Calculations on hexagonal iron germanide (P6/mmm, no. 191) with PET-OMat (a learned potential that was trained on PBE), at its own relaxed structure and not DFT's yield a formation energy per atom of -0.14 eV/atom.